Simulation summary

Na2SrOsO6 (space group Fm-3m) / r2SCAN / calculated smallest valence-to-conduction band gap at the same k-point 1.072 eV
In5AlP4As2 (space group P3m1), +0.8% biaxial strain in the (0001) plane / SCAN / calculated smallest valence-to-conduction band gap at the same k-point 0.766 eV
cadmium(II) oxide (CdO) (space group R3m, no. 160), +2% strain applied along the [0001] axis / B3LYP+SOC / calculated smallest valence-to-conduction band gap at the same k-point 1.332 eV / E(ε) − E(0) 1.811 meV per atom / σ (uniaxial, tension positive) 1.777 GPa [measured: unstrained CdO (Fm-3m): smallest direct gap = 2.28 eV]
tin mercury zinc telluride (SnHg2ZnTe4) (space group P-4m2, no. 115) / HISS+SOC / calculated smallest valence-to-conduction band gap at the same k-point 1.050 eV / hole effective mass (harmonic mean over directions) 0.558 m₀
MgAl2Se4 (space group R-3m) / M05 / calculated smallest valence-to-conduction band gap at the same k-point 3.345 eV
wurtzite ZnS (space group P63mc) / WC / calculated smallest valence-to-conduction band gap at the same k-point 2.049 eV [measured: band gap = 3.91 eV (2H, 2 K, gap at Gamma)]
rock-salt SrO (space group Fm-3m) / HSE06 / calculated smallest valence-to-conduction band gap at the same k-point 4.885 eV [measured: smallest direct gap = 5.79 eV (NaCl structure, 2 K, at X)]
magnesium phosphide (MgP2) (space group Pna2_1, no. 33) / LDA / calculated smallest valence-to-conduction band gap at the same k-point 1.489 eV
MgZnGeS4 (space group I-4), -2.4% uniaxial strain along [110] / DD-r²SCANH / calculated smallest valence-to-conduction band gap at the same k-point 4.100 eV
Sn4S7Te (space group R3m, no. 160) / r2SCAN / calculated smallest valence-to-conduction band gap at the same k-point 0.678 eV
Na2Ga2OSe3 (space group C2, no. 5), +1% strain applied along the [010] axis / HISS+SOC / calculated smallest valence-to-conduction band gap at the same k-point 3.434 eV
sodium strontium iodide (Na2SrI4) (space group C2/m, no. 12) / PBEsol / calculated smallest valence-to-conduction band gap at the same k-point 3.592 eV
tetragonal silicon disulfide, sheared by +3.38% between the [110] and [001] axes / PBEsol / calculated smallest valence-to-conduction band gap at the same k-point 2.979 eV
nitratine (sodium nitrate) / DD-RSH-CAM / calculated smallest valence-to-conduction band gap at the same k-point 9.796 eV
chalcopyrite zinc tin phosphide (space group I-42d, no. 122), -1.5% strain applied along the [110] axis / HISS+SOC / calculated smallest valence-to-conduction band gap at the same k-point 2.012 eV [measured: ZnSnP2 (chalcopyrite, I-42d): band gap = 1.45 eV (300 K, direct, undoped)]
cubic Sr2Si (space group Fm-3m) / HSE06 / calculated smallest valence-to-conduction band gap at the same k-point 0.777 eV